Computed values

r2SCAN meta-GGA run on Zn4Pb2Se4TeS (Cm) finished: mean distance from the Pb site to its 4 nearest neighbours = 3.022 Å
DFT (PBEsol) run on Pb2SiGe2 (Cm) finished: mean distance from the Pb site to its 4 nearest neighbours = 2.829 Å